Simulation summary

| Compound | Symmetry | Method | Volume per atom [Å³ per atom] |
|---|---|---|---|
| MnCaBa4Si8B4O28 | Fmm2 | PBE0 | 13.2 |
| CuV2O6 | P-1 | r²SCAN+U | 12.2 |